amorphous phase of InGaZnO4 (270 K/ps quench), Ga atom (bonded to 4 O at 1.83 to 1.91 Å) (the higher in coupling of 2 such), defect-free, melt-quenched sample 7 / r2SCAN with semicore states (remark: such values missed their lab check; a learned potential made the glass) / NQCC C_Q for Ga-71: 22.0 MHz